Simulation summary

tetragonal Fe4Ni3 (I4/mmm), uniaxial strain ∥ [001]: -1.2% by PBEsol -> largest atomic spin magnetic moment 2.385 μB, strain energy E_s 1.218 meV atom⁻¹, uniaxial stress (tension positive) -2.722 GPa